crystal  symmetry  case  method  surface energy γ [J/m^2]
Fe3NiAl4 intermetallic  P4/mmm, #123  (301) surface plane  DFT-r2SCAN  2.09